cubic cerium dioxide, carbon at the oxygen position (CO), 3.85% C doping / PBEsol / cell parameter a: 5.414 Å / ⟨d$_{NN}$⟩ (dopant site, 4-fold coordination): 2.426 Å / lattice volume change on a per-atom basis: 0.866 %